{"compound": "free-standing (100) slab of tetragonal (P42/nmc) ZrO2 with 8 cation layers", "system": "indexed to lattice parameters 3.6, 3.6 and 5.2 Å, peroxo groups on both faces, from 3 added O per 37 Å² cell on each", "method": "one-shot HSE06 on r2SCAN+rVV10 orbitals and geometries", "remark": "not checked against measurements; it may have no barrier to the lower form; only metastable; the k-mesh can miss a band edge", "ionisation energy (mean of both faces) [eV]": 7.18, "electron affinity (mean of both faces) [eV]": 2.24, "calculated band gap (counting any surface states) [eV]": 4.94}
{"compound": "fcc silver", "system": "(001) single crystal, in-plane transport perpendicular to [110], fully diffuse surface scattering (p = 0)", "method": "r2SCAN + a Boltzmann size-effect model", "thin-film resistivity at 295 K (5 nm thick) [μΩ cm]": 6.68, "thin-film resistivity at 295 K (10 nm thick) [μΩ cm]": 4.60, "thin-film resistivity at 295 K (20 nm thick) [μΩ cm]": 3.36}
{"compound": "the aqueous cleavage of the Si-Si bond of SiH2(SiH3)-SiH3 (a cluster model of silicon) by OH⁻ with N(CH3)4⁺", "system": "3 further explicit waters, etchant at 1 mol/L, its parts already together, associative path", "method": "ωB97M-V/SMD//B3LYP-D4", "remark": "this method missed its lab check", "gas-phase electronic part of the Gibbs energy barrier at 25 °C [kJ/mol]": -93.2, "continuum solvation part of the Gibbs energy barrier at 25 °C [kJ/mol]": 72.4, "zero-point part of the Gibbs energy barrier at 25 °C [kJ/mol]": 12.1, "thermal enthalpy part of the Gibbs energy barrier at 25 °C [kJ/mol]": -1.8, "entropic (-TΔS) part of the Gibbs energy barrier at 25 °C [kJ/mol]": 56.3}
{"compound": "amorphous InGaZnO4 with a low mass density of 4.75 g cm⁻³", "system": "In atom (neighbours O at 2.05, 2.10, 2.26 and 2.40 Å; H at 1.76 Å; nearest metal Zn at 3.13 Å; 1.76 Å from the defect) at interstitial H (charge -1; as H on metal; nearest metals In at 1.8 Å, Ga at 2.7 Å, Zn at 2.8 Å, Ga at 3.1 Å and In at 3.3 Å)", "method": "LAK ΔSCF on r2SCAN geometries", "remark": "not checked against measurements; a learned potential made the glass; usually not the lowest form at this charge; without the cell's charged background, about 0.2 eV higher per unit of positive charge", "core-level In 3d binding-energy shift (relative to its element's mean in the defect-free film) [eV]": 0.17}
{"compound": "amorphous TiO2 with 4.1×10¹⁴ OH/cm²", "system": "reaction O-[C4H12NSi]* + MoO2Cl2 → O-MoOCl2(O[C4H12NSi])* at a full inhibitor layer of bis(dimethylamino)dimethylsilane (bound by SiMe2(NMe2)2 + H* → SiC4H12N* + C2H7N; 2.0 per nm²), surface cell area 1.46 nm², p = 10 Pa", "method": "transition-state theory on optB88-vdW//r2SCAN+rVV10", "remark": "not checked against measurements; one patch of a glass that a learned potential made; the product can fall back, so it assumes a further step that takes 1 s; with estimated vibrations", "log10 of the net rate per site in s⁻¹, ignoring competing reactions (250 °C)": -4.0, "log10 of the net rate per site in s⁻¹, ignoring competing reactions (400 °C)": -6.3, "log10 of the net rate per site in s⁻¹, ignoring competing reactions (550 °C)": -7.7}
{"compound": "gas-phase fragmentation of the OCH2CF3⁻ anion to H⁻ and neutral CF3CHO", "system": "parent molecule: 2,2,2-trifluoroethoxyl radical", "method": "ωB97M-V//ωB97X-D3(BJ)", "remark": "not checked against measurements", "dissociation energy at 0 K [eV]": 2.75}
{"compound": "adsorbed layer of CHC on Si-terminated MnP-type RhSi(011), indexed with b < a < c", "system": "in-plane cell area 1.58 nm²", "method": "RPBE//rev-vdW-DF2", "remark": "not checked against measurements; the surface itself rearranges; lies above a mixture of thinner and denser layers in rev-vdW-DF2", "mean formation energy per adsorbate (5.1 per nm², against CH4(g) and H2(g)) [eV]": 4.23, "mean formation energy per adsorbate (7.6 per nm², against CH4(g) and H2(g)) [eV]": 4.47}
{"compound": "(111)-oriented TiN with O on every N site of the next growth layer and H attached to one of every three such O atoms", "system": "surface Ti atom (bonded to 3 O, and to O and N of the adsorbate; 0.8 Å above the adsorbate-free surface's top heavy atom) beside intact adsorbed NO, coverage 1.08 × 10¹⁴ cm⁻²", "method": "r2SCAN ΔSCF on r2SCAN+rVV10 geometries", "remark": "its lab check passed, but had no case like this; an idealized termination; its calibration, in a metal, may not carry over; a bond of the surface opens", "core-level Ti 2p3/2 binding energy (from the Fermi level, calibrated to one measured line) [eV]": 456.07}
{"compound": "an O vacancy near the interface of amorphous HfO2 on amorphous InGaZnO4", "system": "2.4 Å into the amorphous InGaZnO4 from interface 1", "method": "r2SCAN", "remark": "one site in one model; one charge is only metastable; includes a wider rearrangement of the stack; a lower structure may be missing; the same calculation in HSE06 missed its lab check", "transition level above valence band of amorphous InGaZnO4 (+2/+1) [eV]": 2.54}
{"compound": "amorphous Al2O3 with 7.2×10¹⁴ OH/cm²", "system": "reaction O-H* + Mo(PhEt)2 → O-Mo(PhEt)(PhEt·H)* (Mo(PhEt)2 = bis(ethylbenzene)molybdenum) at a full inhibitor layer of (dimethylamino)trimethylsilane (bound by SiMe3(NMe2) + H* → SiC3H9* + C2H7N; 2.7 per nm²), less one molecule per cell,, A = 1.11 nm² per cell", "method": "rev-vdW-DF2//r2SCAN+rVV10", "remark": "not checked against measurements; crowded by its periodic images; one patch of a glass that a learned potential made; the slab has a lower form", "activation barrier (from the adsorbed state) [eV]": 1.72}
{"compound": "BH(PH3) + H⁺ + 2e⁻ channel in the electron ionization of gas-phase BH2(PH3)", "method": "r2SCAN-D4//ωB97X-D3(BJ)", "remark": "not checked against measurements", "thermochemical threshold energy at 0 K [eV]": 17.63}
{"compound": "Ru(EtCp)2 adsorbed on Ge(100)-(2×1), with one Cl on each dimer atom", "system": "associative (non-dissociative) adsorption at 0.78 nm⁻²", "method": "r2SCAN+rVV10", "remark": "the gap nearly closes, so it's sensitive to the cell and method", "net Bader charge on the adsorbate [e]": 0.10, "vacuum level shift on adsorption [eV]": -0.40}
{"compound": "an adlayer of CH3CH(CH2)CH3 on Al-terminated θ-CuAl2(001)", "system": "1.46 nm² cell", "method": "rev-vdW-DF2", "remark": "lies above a mixture of thinner and denser layers in rev-vdW-DF2", "work function (2.1 per nm²) [eV]": 4.01, "mean Bader charge per adsorbate (2.1 per nm²) [e]": -0.73}
{"compound": "diamond cubic silicon", "system": "substitutional magnesium atom, charge +1, spin 3/2, about Td symmetry, nucleus: Si with 3 Si at 2.33 Å and 1 Mg at 2.59 Å, 2.59 Å from the atom with the most spin, mean of 4 alike", "method": "PBEsol on HSE06 geometries", "remark": "a mean over unlike nuclei or directions", "net spin on the atom (in its Voronoi cell) [electrons]": 0.230}
{"compound": "breakup of surface-bound SiF3I into surface-bound SiF2I and F fragments on (021)-oriented, Si-terminated C49 TiSi2 (crystal axes chosen so that a < c < b)", "method": "rev-vdW-DF2", "remark": "this method missed its lab check; the path may rise further; only an estimate, as no saddle converged", "activation barrier from the adsorbed reactant [eV]": 0.30, "energy of the transition state relative to the gas-phase reactant [eV]": 0.00}
{"compound": "CH3NCHCH* → CH3NCHC* + H* on Co/Si-terminated CoSi(100)", "method": "rev-vdW-DF2", "remark": "not checked against measurements", "reaction energy (each species adsorbed separately) [eV]": -0.07}
{"compound": "first transition state in the aqueous cleavage of the Si-O bond of SiF3-OPO(OH)2 (a cluster model of phosphosilicate glass) by acid hydrolysis with H3O⁺", "system": "3 further explicit waters, etchant at 1 mol/L, associative path; at this point: Si-O forms", "method": "B3LYP-D4/C-PCM", "Si-O distance (bond to the leaving group) [Å]": 1.628, "magnitude of the imaginary frequency [cm-1]": 106, "Si-O distance (forming bond) [Å]": 2.211, "angle between the forming bond and the bond to the leaving group [degrees]": 80}
{"compound": "unrelaxed (coherent) Si0.75Ge0.25(001)-(2×1) layer with the in-plane lattice of Si, −1.0% strain, H-terminated surface", "system": "reaction SiH2(g) + H* → SiH3* (insertion in a surface bond) at a surface Si atom, A = 2.36 nm² per surface cell", "method": "rev-vdW-DF2//r2SCAN+rVV10", "remark": "not checked against measurements; a structure isn't fully relaxed; one random arrangement of the alloy", "reaction energy (from the separated reactants to the product) [eV]": -2.76}
{"compound": "ruthenium", "space_group": "P63/mmc", "system": "substitutional Ir solute on the Ru site at the (0001) growth fault (I1)", "method": "r2SCAN", "remark": "this method missed its lab check", "change in the fault energy per 1% of sites (estimated for a dilute random solution) [mJ/m²]": -2.0}
{"compound": "2H-tungsten disulfide", "space_group": "P63/mmc", "system": "lithium at the tungsten position", "method": "HSE06", "remark": "this charge state isn't settled", "distance from the Li atom to its nearest neighbour, S (charge -4) [Å]": 2.42, "displacement of the Li atom from the lattice site (charge -4) [Å]": 0.03}
{"compound": "β-silicon nitride", "system": "boron hopping between interstitial positions, path: the lowest for long-range travel along one line, charge -1", "method": "HSE06", "remark": "not checked against measurements", "migration barrier [eV]": 0.86}
{"compound": "solid Ce(C5HMe4)3 (C5HMe4 has SMILES Cc1c(C)c(C)[cH-]c1C)", "system": "R-3 phase, molecular solid, 2 formula units in each primitive cell", "method": "r2SCAN-D4//rev-vdW-DF2", "remark": "the same calculation in rev-vdW-DF2 missed its lab check on differences between like compounds; melting and decomposition are ignored; this method overstates metal-organics' vapor pressures, on average over tenfold", "log10 of the vapor pressure in Pa (25 °C)": -5.6, "log10 of the vapor pressure in Pa (200 °C)": 2.8, "log10 of the vapor pressure in Pa (250 °C)": 4.2, "log10 of the vapor pressure in Pa (300 °C)": 5.3, "sublimation temperature at a vapor pressure of 1 Torr [K]": 450}
{"compound": "boron–tungsten neutral-atom pair in isolation", "system": "lowest electronic state found, relative to the separated-atom limit", "method": "scalar-relativistic r2SCAN", "remark": "not checked against measurements; lacks spin-orbit coupling, which matters here", "interaction energy (0.7 Å apart) [eV]": 188.0, "interaction energy (0.8 Å apart) [eV]": 110.5, "interaction energy (0.9 Å apart) [eV]": 65.56, "interaction energy (1 Å apart) [eV]": 39.01, "interaction energy (1.1 Å apart) [eV]": 22.90, "interaction energy (1.2 Å apart) [eV]": 13.12}
{"compound": "polar orthorhombic (Pca21) Hf0.5Zr0.5O2 with Y on 6.25% of the cation sites and Ta on 6.25% of the cation sites", "system": "(001) film, 0% biaxial strain, one Hf14Zr14Y2Ta2O64 SQS", "method": "LDA", "remark": "not checked against measurements", "calculated band gap (counting any defect levels) [eV]": 3.69}